Computed values

crystal	system	method	remark	result
amorphous InZnO_x (In/Zn = 1/2)	O atom (bonded to 2 In and 2 Zn; 3.35 Å from the defect) at an O vacancy (charge 0; the missing O was bonded to 2 In and 2 Zn; nearest metals Zn at 1.7 Å, In at 2.1 Å, In at 2.1 Å, Zn at 2.7 Å and Zn at 3.3 Å)	DFT-r2SCAN	not checked against measurements; a learned potential made the glass; it may ionize in a larger cell; with the core hole its sign may differ	O 1s binding energy shift in the initial-state approximation, relative to the O mean in the pristine film 0.03 eV; O 1s binding energy shift in the initial-state approximation, relative to the same atom without the defect -0.01 eV
4H-SiC	complex of B incorporated on the Si sublattice and Mg incorporated on the Si sublattice, 4H polytype, charge 0, spin 3/2, on the quasi-cubic site of Si and the quasi-cubic site of Si, about C1 symmetry, nucleus: C with 3 Si at 1.85 to 1.87 Å and 1 Mg at 2.15 Å, 3.63 Å from the atom with the most spin	r2SCAN on HSE06 geometries	the ground state is unsure	net unpaired spin inside the atomic Voronoi polyhedron 0.349 electrons
gaseous Ni(PH3)	name: (phosphine)nickel	binary-encounter-Bethe (BEB) theory on G0W0 levels//ωB97X-D3(BJ)	not checked against measurements	Maxwellian EII rate coefficient at kT_e = 2 eV 1.8e-15 m³/s; Maxwellian EII rate coefficient at kT_e = 3 eV 7.3e-15 m³/s; Maxwellian EII rate coefficient at kT_e = 5 eV 2.8e-14 m³/s; Maxwellian EII rate coefficient at kT_e = 10 eV 1e-13 m³/s
H_i near the interface of In0.5Ga0.5As grown pseudomorphically on InP(001)	distance 3.1 Å into In0.5Ga0.5As from interface 1, bonding: 1 As at q = +1, 1 Ga at q = -1	HISS	one site in one model; a metastable level in HSE06; the same calculation in HSE06 missed its lab check	Et − Ev (0/-1), In0.5Ga0.5As 0.62 eV